DFT results

Crystal & Space group & System & Method & Remark & Result \\
\hline
Ag & Fm-3m, #225 & Cl adatom on the (111) surface, unreconstructed vicinal (557), step type: A (close-packed, square microfacet), terrace width: 14.1 Å, coverage: 1 Cl/8.6 Å of step & r2SCAN+rVV10 on rescaled PBEsol geometries & not checked against measurements & energetic preference for the best step site over the best terrace site (positive for accumulation at steps) 0.14 eV; change in step formation energy per unit length when Cl moves from a terrace site to a step site -16 meV/Å; dilute-limit Boltzmann estimate of log10(best step site occupancy/best terrace site occupancy) at 25 °C 2.4; dilute-limit Boltzmann estimate of log10(best step site occupancy/best terrace site occupancy) at 200 °C 1.5; dilute-limit Boltzmann estimate of log10(best step site occupancy/best terrace site occupancy) at 400 °C 1.0 \\
Cu & Fm-3m, #225 & silicon as a solute on the (111) face, unreconstructed vicinal (557), step type: A (close-packed, square microfacet), terrace width: 12.4 Å, coverage: 1 Si/7.6 Å of step & r2SCAN+rVV10 on rescaled PBEsol geometries & not checked against measurements; sensitive to the k-mesh; the binding is too near zero to tell its sign & energetic preference for the best step site over the best terrace site (positive for accumulation at steps) 0.02 eV; change in step formation energy per unit length when Si moves from a terrace site to a step site -3 meV/Å; dilute-limit Boltzmann estimate of log10(best step site occupancy/best terrace site occupancy) at 25 °C 0.3; dilute-limit Boltzmann estimate of log10(best step site occupancy/best terrace site occupancy) at 200 °C 0.2; dilute-limit Boltzmann estimate of log10(best step site occupancy/best terrace site occupancy) at 400 °C 0.1 \\
Ni & Fm-3m, #225 & cadmium as a solute on the (111) face, unreconstructed stepped (332) surface with 11.3 Å wide terraces separated by close-packed, {111}-microfaceted B steps, one Cd every 7.3 Å along the step direction & RPBE on rescaled PBEsol geometries & not checked against measurements & energetic preference for the best step site over the best terrace site (positive for accumulation at steps) 0.33 eV; change in step formation energy per unit length when Cd moves from a terrace site to a step site -44 meV/Å; dilute-limit Boltzmann estimate of log10(best step site occupancy/best terrace site occupancy) at 25 °C 5.6; dilute-limit Boltzmann estimate of log10(best step site occupancy/best terrace site occupancy) at 200 °C 3.5; dilute-limit Boltzmann estimate of log10(best step site occupancy/best terrace site occupancy) at 400 °C 2.5 \\
Pt & Fm-3m, #225 & H adatom on the (111) surface, unreconstructed stepped (332) surface with 12.8 Å wide terraces separated by close-packed, {111}-microfaceted B steps, one H every 8.3 Å along the step direction & r2SCAN+rVV10 on rescaled PBEsol geometries & not checked against measurements & energetic preference for the best step site over the best terrace site (positive for accumulation at steps) -0.06 eV; change in step formation energy per unit length when H moves from a terrace site to a step site 7 meV/Å; dilute-limit Boltzmann estimate of log10(best step site occupancy/best terrace site occupancy) at 25 °C -1.0; dilute-limit Boltzmann estimate of log10(best step site occupancy/best terrace site occupancy) at 200 °C -0.7; dilute-limit Boltzmann estimate of log10(best step site occupancy/best terrace site occupancy) at 400 °C -0.5 \\
Rh & Fm-3m & adsorbed atomic O on the (111) surface, unreconstructed, with the B step (close-packed, with a triangular microfacet), on the vicinal (332) surface with terraces 12.3 Å wide, one O per 8.0 Å of step & r2SCAN+rVV10 on rescaled PBEsol geometries & not checked against measurements; run without spin, though the metal is nearly magnetic & energetic preference for the best step site over the best terrace site (positive for accumulation at steps) 0.15 eV; change in step formation energy per unit length when O moves from a terrace site to a step site -18 meV/Å; dilute-limit Boltzmann estimate of log10(best step site occupancy/best terrace site occupancy) at 25 °C 2.5; dilute-limit Boltzmann estimate of log10(best step site occupancy/best terrace site occupancy) at 200 °C 1.6; dilute-limit Boltzmann estimate of log10(best step site occupancy/best terrace site occupancy) at 400 °C 1.1 \\
Mo & Im-3m, #229 & F adatom on the (110) surface, non-reconstructed (5 4 -1) slab, steps ∥ [1-11], 11.5 Å terraces, 8.1 Å of step per F atom & RPBE on rescaled PBEsol geometries & not checked against measurements & energetic preference for the best step site over the best terrace site (positive for accumulation at steps) 0.70 eV; change in step formation energy per unit length when F moves from a terrace site to a step site -85 meV/Å; dilute-limit Boltzmann estimate of log10(best step site occupancy/best terrace site occupancy) at 25 °C 11.9; dilute-limit Boltzmann estimate of log10(best step site occupancy/best terrace site occupancy) at 200 °C 7.5; dilute-limit Boltzmann estimate of log10(best step site occupancy/best terrace site occupancy) at 400 °C 5.3 \\
Ru & P6$_3$/mmc, #194 & indium as a solute on the (0001) face, B ledge (close-packed, triangular-microfacet riser) in an alternating A/B step train on the (01-19) vicinal plane, not reconstructed, 10.5 Å mean terrace width, one In for each 8.1 Å of ledge & PBEsol & not checked against measurements & energetic preference for the best step site over the best terrace site (positive for accumulation at steps) 0.26 eV; change in step formation energy per unit length when In moves from a terrace site to a step site -32 meV/Å; dilute-limit Boltzmann estimate of log10(best step site occupancy/best terrace site occupancy) at 25 °C 4.4; dilute-limit Boltzmann estimate of log10(best step site occupancy/best terrace site occupancy) at 200 °C 2.8; dilute-limit Boltzmann estimate of log10(best step site occupancy/best terrace site occupancy) at 400 °C 1.9 \\